At the r2SCAN ΔSCF level, an O atom (of a hydroxyl; neighbours Ga at 1.97 Å (which has 4 O), Zn at 2.09 Å (4 O), In at 2.52 Å (4 O); H at 0.999 Å; 1.0 Å from the defect) at interstitial H (charge -1; as a hydroxyl; nearest metals Ga at 2.4 Å, Zn at 2.6 Å, In at 2.7 Å, In at 2.7 Å and Zn at 3.0 Å) in a-In–Ga–Zn–O with cation ratio In:Ga:Zn = 1:3:6 (remark: a learned potential made the glass; metals trap two of the electrons, and in HSE06 such forms are almost never as stable as charge +1; without the cell's charged background, about 0.2 eV higher per unit of positive charge) shows a core-level O 1s binding-energy shift (relative to its element's mean in the defect-free film) of 1.34 eV.

According to vdW-DF2, 1,3-dimethylimidazol-2-ylidene adsorbed on TiN(111), with a full layer of O in the places of the next N, and H on one O in three (molecularly adsorbed at 1.08 per nm²) (remark: the search probably missed a loosely bound state; an idealized termination; at best metastable, as a reacted form is lower in r2SCAN+rVV10; a bond of the surface opens) has a shortest bond from adsorbate C to surface O of 1.27 Å.

According to DFT-HSE06, F on O's site next to Li on Zn's site in InGaZnO4 (P2/m) (Ga and Zn ordered in rows, charge +2, spin 1, on the O site with 3 In and 1 Zn at a mean 2.12 Å, about C1 symmetry, nucleus: F with 1 Li at 2.04 Å and 3 In at 2.29 to 2.33 Å, part of the defect, 2.79 Å from the atom with the most spin) (remark: in a test radical the isotropic part was over 25% off the all-electron value) has a principal ¹⁹F hyperfine value (smallest in size) of 0.66 MHz, a principal ¹⁹F hyperfine value (middle in size) of 10.4 MHz, a principal ¹⁹F hyperfine value (largest in size) of -11.1 MHz and a core-polarization part of the isotropic ¹⁹F hyperfine coupling of -5.72 MHz.

At the LAK on r2SCAN geometries level, a Zn atom (bonded to 4 O; 2.61 Å from the defect) at interstitial H (charge +1; as a hydroxyl; nearest metals Ga at 2.3 Å, Ga at 2.5 Å, Zn at 2.6 Å, In at 2.7 Å and Zn at 3.2 Å) in a-In–Ga–Zn–O with cation ratio In:Ga:Zn = 2:2:1 (remark: such values missed their lab check; a learned potential made the glass) shows a quadrupole coupling C_Q of ⁶⁷Zn of -22.1 MHz.

According to rev-vdW-DF2, dissociation of adsorbed CO into C* and O* on Ru(10-11) (remark: not checked against measurements) has a reaction energy (each species adsorbed separately) of -0.78 eV.

At the harmonic transition-state theory on rev-vdW-DF2 level, the reaction CH3CC* → CH3C* + C* on Al-terminated γ-TiAl(110) (remark: this method missed its lab check on barriers) shows a log10 of the forward rate constant in s⁻¹ (200 °C) of 0.8, a log10 of the forward rate constant in s⁻¹ (300 °C) of 2.9, a log10 of the forward rate constant in s⁻¹ (400 °C) of 4.5 and a log10 of the backward rate constant in s⁻¹ (300 °C, per site at unit coverages) of 2.7.

At the CCSD(T)//ωB97X-D3(BJ) level, gas-phase silyl group transfer between In(CH3)3 and SiHCl3 producing In(SiCl3)(CH3)2 and CH4 (remark: not checked against measurements; its basis overbinds saddles with such heavy atoms, so the barrier is probably too low) shows an activation enthalpy at 298 K (from separated reactants, singlet path) of 131.3 kJ/mol.

According to LAK on r2SCAN geometries, an In atom (neighbours O at 2.11, 2.15, 2.25 and 2.31 Å; H at 1.80 Å; nearest metal Zn at 3.06 Å; 1.8 Å from the defect) at an O vacancy holding one H (charge -1; as H on metal; the missing O was bonded to 2 In and 1 Zn; nearest metals In at 1.9 Å, Zn at 2.1 Å, In at 2.2 Å, In at 3.2 Å and Zn at 3.6 Å) in indium zinc oxide (amorphous, 1 In per 1 Zn) (remark: such values missed their lab check, which had only other elements; a learned potential made the glass; the structure isn't a minimum in HSE06; it may ionize in a larger cell; metals trap two of the electrons, and in HSE06 such forms are almost never as stable as charge +1) has a quadrupole coupling C_Q of ¹¹⁵In of 242 MHz and a field-gradient asymmetry η of 0.87.

At the HSE06 ΔSCF on HSE06+D3(BJ) geometries level, the mean line of the regular S atoms inside the monolayer MoS2 in a stack of 1L MoS2 covered by amorphous HfO2 (remark: one small model of the interface) shows a core-level S 2p3/2 binding energy (from the valence band maximum of monolayer MoS2, calibrated to one measured line) of 160.77 eV.

At the RPBE level, Ta(110) with 25% of its top-layer atoms replaced by Pb (remark: the added element's arrangement is assumed) shows a work function of 4.02 eV.

At the r2SCAN+rVV10 level, the reaction SiH3(g) + H* → SiH4(g) (abstraction by a radical) at a surface Si atom on H-terminated 4H-SiC(11-20) (lateral cell area of 1.07 nm²) (remark: this method missed its lab check on barriers; a barrierless path may exist) shows an activation barrier (from the adsorbed state) of 0.19 eV, a transition-state energy (relative to the separated reactants) of -0.01 eV, a reverse barrier (from the adsorbed products) of 0.26 eV and an overall barrier (largest rise from any state to a later one, desorption included) of 0.19 eV.

According to ωB97M-V//ωB97X-D3(BJ), the reactant complex of the gas-phase silylation Cu(Me-amd) + SiH4 → Cu(SiH3) + HMe-amd (singlet; HMe-amd: N,N'-dimethylacetamidine, Me-amd: N,N'-dimethylacetamidinate) (remark: not checked against measurements) has an enthalpy at 298 K relative to the separated reactants of -86.6 kJ/mol.

According to LC-ωPBE-D3(BJ)/SMD//B3LYP-D4, the aqueous Si(CH2SiH3)2F-CH2SiH3 + HF2⁻ reaction (Si-C bond broken, SiC or SiCO cluster model) (with 3 extra water molecules treated explicitly, 1 mol L⁻¹ etchant, direct pathway involving no adduct) (remark: this method missed its lab check; B3LYP-D4 and ωB97M-V disagree, so the saddle may be misplaced) has a Gibbs energy barrier at 25 °C (largest rise from the reactants or any minimum reached first) of 164.6 kJ/mol and a log10 of the Eyring rate per bond in s⁻¹ (25 °C, 1 mol/L of etchant) of -16.0.

At the PBE0-D3(BJ)//ωB97X-D3(BJ) level, the gas-phase ion-pair formation e⁻ + Co(CO)2(NO)(OH2) → Co(CO)(NO)(OH2)⁻ (as loosely held pieces) + CO⁺ + e⁻ (remark: not checked against measurements) shows a thermochemical threshold energy at 0 K of 14.05 eV.

According to transition-state theory on ωB97M(2)//PBE0-D3(BJ), the gas-phase reaction GaMe2(NHEt) → GaMe2(NH2) + C2H4 (remark: not checked against measurements; a lower saddle may have been missed) has a log10 of the high-pressure rate constant in s⁻¹ (200 °C) of -19.1, a log10 of the high-pressure rate constant in s⁻¹ (300 °C) of -13.4 and a log10 of the high-pressure rate constant in s⁻¹ (400 °C) of -9.4.

According to ωB97X-D3(BJ), gaseous IrF2Cl (name: chlorodifluoroiridium) has a Ir-F distance (center to ligand) of 1.839 Å, a Ir-Cl distance of 2.183 Å, a Cl-Ir-F angle of 99 degrees and a F-Ir-F angle of 163 degrees.